DFT results

compound	method	shortest distance across the interface [angstrom]	interfacial dipole [eV]
cubic VH2(111) on top of 6H SiC(10-10)	r²SCAN+rVV10	2.02	-0.218